Calculated properties

| compound | space group | theory | modulus of elasticity in shear [GPa] | Young's modulus (Y) [GPa] |
|---|---|---|---|---|
| Zn4Sn2SeS3Cl8 | P2/c | r²SCAN | 9 | 23 |
| MgFeF4 | Cmmm | r²SCAN+U | 39 | 104 |